SiH3N(CH3)2 adsorbed on Si-terminated ZrSi2(021) (axes c < a < b); optB88-vdW//rev-vdW-DF2 (remark: the same calculation in rev-vdW-DF2 missed its lab check); chemisorption or physisorption energy (negative if bound): -1.03 eV; formation energy (gas-phase reference states: CH4, NH3, SiH4, H2): 0.55 eV
α-cristobalite SiO2(101) with 4.9 single silanols per nm², band of the symmetric N-C stretch of CH3 bonded to N (mixed with the rock of CH3 bonded to N; one mode per cell) at the reacting site after the step O-H* + Mo(NtBu)2(NMe2)2 → O-Mo(NtBu)2(NMe2)* + HNMe2, 1.6 nm² cell; DFT (PBEsol) (remark: the product may have lower forms); average bond length for the stretching mode: 1.449 angstrom
Ge–Si hydrolysis (cluster: GeH3-SiH3, model for: SiGe, reagent and solvent: water), 3 further explicit waters, in pure water, direct path with no adduct; r2SCAN-D4/SMD//B3LYP-D4 (remark: this method missed its lab check; the change with temperature is unreliable; ωB97M-V's barriers for Ge and SiGe are far above those from measured etch rates); decadic logarithm of the Eyring–Polanyi rate per bond in s⁻¹ at 80 °C in neat water: -17.1; decadic logarithm of the Eyring–Polanyi rate per bond in s⁻¹ at 160 °C in neat water: -12.8
reaction 3 Al(CH3CH(CH2)CH3)3(g) + TaCp(CO)4(g) → Al3Ta(s) + CpH(g) + 4 CH3CH(CH3)CH3(g) + 5 CH3C(CH2)CH3(g) + 4 CO(g); CCSD(T) with measured sublimation enthalpies and rev-vdW-DF2's formation energy of the solid; ΔH_rxn(298 K): 1.83 eV
gas-phase dissociation RuMe2 → RuMe + CH3; CCSD(T)//ωB97X-D3(BJ) (remark: not checked against measurements); BDE at 0 K: 2.33 eV
wz-CoO(0001) with 5.7 bridging OH nm⁻², as a model of the native oxide on cobalt, reaction MoOF4 → MoOF3* + F*, 1.40 nm² cell, gas at 10 Pa; transition-state theory on r2SCAN+rVV10 (remark: this method missed its lab check on sticking probabilities; a higher saddle may lie on the way; other bonds change too); decadic logarithm of the reverse reaction rate constant, k in s⁻¹, at 250 °C: 6.3
titanium(III) nitride [#225], Cu diffusion by exchange with a vacancy, on Ti's site, paired with a vacancy of Ti, rich limits set by the pure elements or spontaneous vacancies, ignoring other compounds; r2SCAN meta-GGA (remark: this method missed its lab check; diffusion in real samples may be far faster); diffusion activation energy at the equilibrium vacancy concentration under Ti-rich conditions: 5.16 eV; diffusion activation energy at the equilibrium vacancy concentration under N-rich conditions: 2.94 eV
the aqueous cleavage of the In-O bond of In(OH)2(H2O)-OIn(OH)2(H2O) (a cluster model of In2O3) by NH2OH (by its O), 3 further explicit waters, etchant at 1 mol/L, a path on which the metal first binds the new group; ωB97M-V/SMD//B3LYP-D4 (remark: this method missed its lab check; includes the metal's uptake of water; the metal may hold too few waters; forms with a further bridge, which can be much lower, were left out); electronic energy of the reactant complex relative to the isolated reactants: -96.2 kJ mol⁻¹; ΔE_elec of TS1 (In-O formation) vs. separated reactants: -71.1 kJ mol⁻¹; electronic energy of the first intermediate (bond intact, new non-water ligand on the metal) relative to the separated reactants: -106.3 kJ mol⁻¹; Eel(TS2, H transfer) − Eel(separated reactants): -94.4 kJ mol⁻¹; electronic energy change from separated reactants to the second intermediate, in which the metal has gained a ligand other than water and the bond is still intact: -121.2 kJ mol⁻¹; electronic energy change from the separated reactants to transition state 3 (In-O bond dissociation): -82.7 kJ mol⁻¹
isolated neutral O–Au atom pair, lowest electronic state found, head-on collision, by centre-of-mass energy; scalar-relativistic MP2 (remark: not checked against measurements); internuclear separation at closest approach for E = 1 eV: 1.495 angstrom; internuclear separation at closest approach for E = 3 eV: 1.425 angstrom; internuclear separation at closest approach for E = 10 eV: 1.294 angstrom; internuclear separation at closest approach for E = 30 eV: 1.127 angstrom; internuclear separation at closest approach for E = 100 eV: 0.904 angstrom; internuclear separation at closest approach for E = 300 eV: 0.697 angstrom
SnO2(110) (rutile, initially clean) + 7.0 HCl(ads) per nm², removal of one surface atom as SnCl4(g), 1.29 nm² cell; rev-vdW-DF2//r2SCAN+rVV10 (remark: not checked against measurements; a rebuilt layer, which a real surface needn't reach; an upper bound; sensitive to the slab's thickness); ΔE_removal at the most favorable site found, with any ligands drawn from the surface: 3.12 eV
dissociative electron attachment to gas-phase NbF2 yielding F⁻ and NbF; B2GP-PLYP-D3(BJ)//ωB97X-D3(BJ) (remark: not checked against measurements); 0 K thermochemical threshold energy: 3.35 eV
a free-standing (111) film of 3 cation layers cut from monoclinic (P21/c) Hf0.5Zr0.5O2, Hf and Zr in alternate planes, with 4 H2O taken up on each face per 49 Å² cell; HSE06 on r2SCAN+rVV10 geometries (remark: not checked against measurements; sensitive to the arrangement of H); magnitude of the vacuum-level offset between the two faces: 0.11 eV; ionisation potential shift relative to the clean slab (measured from the bulk valence band maximum, averaged over the two faces): -0.94 eV
α-germanium, P_i, charge +1, no free-carrier scattering, 1e20 defects/cm³; HSE06 (partly with r2SCAN force constants) + T-matrix and Boltzmann transport (remark: the same calculation in r2SCAN missed its lab check on dopants that give free carriers; from a small supercell, whose images affect the defect strongly); suppression of the phonon thermal conductivity at room temperature: 65 %; increase in thermal resistivity at room temperature: 28 m K/kW
perovskite SrTiO3 with 1 La for Sr and 1 Li for Sr in 8 formula units, lowest arrangement found, stress-free, space group Amm2; DD-PBE0 on r2SCAN+rVV10 geometries (remark: not checked against measurements); theoretical band-gap energy: 3.71 eV
H_i defect in amorphous In-Ga-Zn oxide, cation ratio In:Ga:Zn = 3:1:1, 168-atom sample no. 5, Fermi level at the conduction band minimum, against ½H2; HSE06 hybrid DFT (remark: a learned potential made the glass; not checked against measurements; includes a lasting rearrangement of the glass); formation energy of a hydroxyl with two nearby trapped electrons at the most stable site in charge state -1: -0.07 eV
bond scission in a free CF3CH2 molecule to form CF3 and CH2, parent molecule: 2,2,2-trifluoroethyl radical; PBE0-D3(BJ)//ωB97X-D3(BJ) (remark: not checked against measurements); BDE at 0 K: 4.50 eV